First-principles data

Pt5Ac3 (space group P-62m) was studied in r²SCAN, where its ΔH_f equals -1.15 eV/atom.

WAlNaO5 (space group Cc) was studied in PBEsol, where its ΔH_f equals -2.45 eV/atom.

Y2C3N6 (space group C2/m) was studied in r²SCAN, where its ΔH_f equals -0.92 eV/atom.

SnSbTe4 (space group P-3m1) was studied in r²SCAN+rVV10, where its ΔH_f equals -0.13 eV/atom.

PtBe2Se3 (space group Cc) was studied in r²SCAN, where its ΔH_f equals -0.49 eV/atom.

Within r²SCAN, Ca5Ti2As6 (space group Pbam) is found to have a ΔH_f of -1.26 eV/atom.

TiNaKO3 (space group Cmcm) was studied in r²SCAN+rVV10, where its ΔH_f equals -2.71 eV/atom.

NaBN (space group Pma2) was studied in r²SCAN+rVV10, where its ΔH_f equals -0.86 eV/atom.

Within PBE, AgNaTe (space group Pnma) is found to have a ΔH_f of -0.55 eV/atom.

GaCsSI2 (space group P-1) was studied in r²SCAN, where its ΔH_f equals -1.14 eV/atom.

ordered GeTe0.5Se0.5 (space group Cm) was studied in r²SCAN, where its ΔH_f equals -0.09 eV/atom.

NaBI4 (space group Cmcm) was studied in r²SCAN+rVV10, where its ΔH_f equals -0.48 eV/atom.